Compound & System & Functional & Remark & Result \\
\hline
6-coordinate surface site on α-AlF$_3$(01-12) & ligand transfer F* + SiCl4 → Cl* + SiFCl3, which hands Cl to a top Al atom (originally bonded to 6 F; already with 1 Cl in place of as many F), 1.92 nm² supercell & r²SCAN+rVV10 & the product has a lower form & d(Cl–Al) of the new bond in the product 2.14 Å \\
bare (0001)-oriented α-Al$_2$O$_3$ substrate & reaction HfCl3* → HfCl2* + Cl* (further dissociation; following HfCl4 → HfCl3* + Cl*; the grafted Hf is bonded to three O of the surface), 1.37 nm² supercell & r²SCAN+rVV10 & - & new Cl-Al bond length in the product 2.12 Å \\